Calculations on trigonal ZrPd2BiS6 in P-3m1 with r2SCAN+rVV10 (remark: the magnetic order is undecided) yield a maximum atomic magnetic moment μ_max of 0.10 μB, a μ_0M_s of 0.03 T, a spin polarization ratio at the Fermi energy (absolute value) of 5 % and a FM stabilisation energy against the most favourable competing order of 1 meV per magnetic atom. Calculations on KCu2Cl4F in P21/m with r2SCAN meta-GGA yield a maximum atomic magnetic moment μ_max of 0.60 μB, a μ_0M_s of 0.00 T and a FM stabilisation energy against the most favourable competing order of -49 meV per magnetic atom.